orthorhombic CGe3PbSi3 (Pmm2, No. 25), biaxial ε∥ = +2.4%, (100) plane by HSE06 (remark: without LO-TO splitting) → highest-frequency Γ mode without LO–TO splitting 715 cm⁻¹
CsBiSeTe (R3m) by LDA → cell volume per atom 34.9 Å³/atom
orthorhombic Be2Cd2SeTe3 (Amm2, No. 38) by PET-OMat-S (machine-learned potential) → lowest zone-center optical phonon frequency (negative if imaginary) 36.36 cm⁻¹, isotropic average of the lattice thermal conductivity tensor at 300 K 5.779 W/(m·K), lattice thermal conductivity (κxx + κyy + κzz)/3 at 300 K with one isotope per element 5.962 W/(m·K)
orthorhombic AlBNP (Pmm2, No. 25), uniaxial [001] strain of -1.2% by PBEsol → DOS within ~0.2 eV of EF 0.163 states/eV per atom, avg. Fermi velocity vF 8.712 10⁵ m/s, polarization-averaged intraband plasma energy 5.679 eV, direction-averaged ρλ 14.61 10⁻¹⁶ Ω m²
tetragonal ordered Mg0.5Zn0.5O (P-4m2, No. 115) by PET-OMAD-S (machine-learned potential) → cell volume per atom 11.9 Å³/atom
tetragonal CSi3Ta8 (P422, No. 89) by HSE06 → cell volume per atom 15.2 Å³/atom
monoclinic GeSc6Se3Si2 (C2/m, No. 12) by r2SCAN → cell volume per atom 20.7 Å³/atom
rhombohedral scandium zinc indium oxide (ScZn3InO6) (R3m, No. 160), at p = 4 GPa by PBEsol → lowest zone-center optical phonon frequency (negative if imaginary) 52.65 cm⁻¹, ⟨ε∞⟩ 4.672, direction-averaged n(0) 2.161
monoclinic Ga2Ge3La4Si3 (C2, No. 5) by HSE06 → DOS within ~0.4 eV of EF 0.323 states/eV per atom
Ag3PS4 (P-43m), +1.5% biaxial strain in the (111) plane, other dimensions held by HSE06 → average nearest-neighbor distance 2.265 Å, shortest Ag nearest-neighbour distance 2.598 Å, maximum distance from Ag to its first-shell neighbors 2.628 Å
half-Heusler NbRuSb, biaxial ε∥ = -1.2%, (001) plane by MACE-MPA-0 (machine-learned potential) → energy difference ΔE with respect to the unstrained lattice 6.652 meV/atom, average in-plane stress (tensile positive) -4.566 GPa
rhombohedral BBa2ClN2 (R-3m, No. 166) by LAK → calculated band gap Eg 2.50 eV
tetragonal calcium indium oxide (Ca2In2O5) (I-42m, No. 121) by r²SCAN+D4 → mh* (harmonic average over directions) 1.690 m₀
orthorhombic AlAsGaN (P2221, No. 17), biaxial ε∥ = -2%, (010) plane by PBEsol (remark: doubtful: the average over energy may be far from the value at the Fermi level itself, and can even change the other way) → DOS within ~0.2 eV of EF 0.193 states/eV per atom
tetragonal Ac2BrNO (I-4m2, No. 119) by r2SCAN → ⟨ε∞⟩ 4.787, direction-averaged n(0) 2.188
Mo6RuCo (Pm-3) by PBEsol → formation energy per atom 0.06 eV/atom
monoclinic HgIn2Se2Te2 (P2, No. 3) by r²SCAN+D3(BJ) → mh* (harmonic average over directions) 0.226 m₀, mixing energy relative to HgIn2Se4 and HgIn2Te4 in the P-42m structure 7.558 meV/atom
MgZr2O5 (Cmcm) by PBEsol → conduction-band effective mass 1.48 m₀
NaSrAs (F-43m) by PBEsol → VRH shear modulus G 17.52 GPa, VRH-averaged elastic modulus E 44.35 GPa, stiffness matrix element C11 61.24 GPa, stiffness matrix element C12 16.71 GPa, stiffness matrix element C44 14.92 GPa
rhombohedral strontium lithium fluoride (SrLi6F8) (R-3, No. 148) by r2SCAN → lowest zone-center optical phonon frequency (negative if imaginary) 132.0 cm⁻¹, ⟨ε∞⟩ 1.991, direction-averaged n(0) 1.411, ne − no -0.003
rhombohedral La2SbSe (R-3m, No. 166) by OFR2 → DOS within ~0.2 eV of EF 0.438 states/eV per atom, avg. Fermi velocity vF 5.557 10⁵ m/s
ZrAuGa (F-43m), +1.5% uniaxial strain along [001], other dimensions held by DD-PBE0 → calculated band gap Eg 0.71 eV
B2NP (P3m1), +2% biaxial strain in the (10-10) plane by rSCAN → calculated minimum direct energy gap 0.783 eV
trigonal Pd2Cd3 intermetallic (P-3m1, No. 164) by LAK → cell volume per atom 21.8 Å³/atom